First-principles data

* CuCl (110) surface, ligand transfer Cl* + Zn(C2H5)2 → C2H5* + ZnCl(C2H5), which hands C2H5 to a top Cu atom (originally bonded to 3 Cl), simulation cell with a 1.60 nm² cross-section parallel to the surface: r²SCAN+rVV10 (remark: other bonds change too; the product has a lower form; the whole slab distorted, so it may not be the real surface) d(C–Cu) of the new bond in the product 2.00 Å